DFT results

Crystal  Symmetry  System  Theory  Calculated band gap [eV]
Sn3TeSe5  P31m, No. 157  start: r²SCAN  GW (G₀W₀@r2SCAN)  1.11